Calculated properties

* SrMg5Te6 (space group C2/m): GGA-PBEsol electron band mass 0.28 m_0